Calculated properties

Crystal & Space group & Method & E_form [eV/atom] \\
\hline
SnCuY & P63mc, hexagonal & SCAN+rVV10 & -0.77 \\
InYS3 & Pnma, orthorhombic & r2SCAN+D3(BJ)-ATM & -1.64 \\
Pt3SSe3Te2 & P3m1, trigonal & BEEF-vdW & -0.31 \\
RbAgF5 & C2/m & r2SCAN+D3(BJ) & -1.70 \\